DFT results

| crystal | system | functional | remark | result |
|---|---|---|---|---|
| Ru(0001) (clean surface) | F atom (bonded to C) of intact adsorbed CF, coverage = 0.99/nm2 | r²SCAN ΔSCF on r²SCAN+rVV10 geometries | its lab check passed, but had no case like this | F 1s core-level binding energy relative to E$_F$ (calibrated against one experimental peak) 685.41 eV |
| α-cristobalite SiO2(101) with 4.9 single silanols per nm² | F atom (bonded to Si of the surface) of reacted XeF2 (split into FHOXe (with OH from the slab, with no bond to the surface) and F (on Si)), coverage 0.61 per nm² | r²SCAN ΔSCF on r²SCAN+rVV10 geometries | its lab check passed, but had no case like this; other products may be lower | F 1s core-level binding energy (CLBE, from the surface's pre-adsorption vacuum level, aligned to one measured peak) 692.50 eV |
| clean α-Al$_2$O$_3$(0001) surface | F atom (bonded to B; one of 2 alike) of intact adsorbed BF3, coverage = 0.73/nm2 | r²SCAN ΔSCF on r²SCAN+rVV10 geometries | its lab check passed, but had no case like this; partly dissociated, with a bond stretched by over 18% | F 1s core-level binding energy (CLBE, from the surface's pre-adsorption vacuum level, aligned to one measured peak) 691.35 eV |
| F-terminated m-HfO$_2$($\bar{1}$11) (18.3 F nm⁻²) | surface F atom (bonded to Hf, and to Hf of the adsorbate; 0.3 Å below the adsorbate-free surface's top heavy atom) beside intact adsorbed Hf(NMe2)4, coverage = 0.76/nm2 | PBEsol ΔSCF on r²SCAN+rVV10 geometries | its lab check passed, but had no case like this; the surface is metastable, as it has a lower form; a bond of the surface opens | F 1s core-level binding energy (CLBE, from the surface's pre-adsorption vacuum level, aligned to one measured peak) 692.24 eV |
| Si(100)-(2×1) with the dangling bond of every dimer atom saturated by one H | F atom (in C4F5; bonded to C; F-C 1.36 Å) of reacted hexafluorobutadiene (split into C4F5 (on Si) and F (on Si)), coverage = 0.85/nm2 | PBEsol ΔSCF on r²SCAN+rVV10 geometries | its lab check passed, but had no case like this; other products may be lower | F 1s core-level binding energy (CLBE, from the surface's pre-adsorption vacuum level, aligned to one measured peak) 691.74 eV |